r²SCAN+rVV10 predicts that CsPdCl3 (space group Pm-3m) has a magnetic moment per atom of 0.00 μB per atom. r²SCAN+rVV10 predicts that BiCdO2At (space group No. 11) has an EFG Vzz (Bi) of -33.2 ×10²¹ V/m², a Bi quadrupolar asymmetry parameter ηQ of 0.65, a Bi NQCC (absolute value) of 339 MHz, a frequency of the uppermost Bi NQR line of 54.5 MHz, an EFG Vzz (Cd) of 9.49 ×10²¹ V/m² and a Cd quadrupolar asymmetry parameter ηQ of 0.22.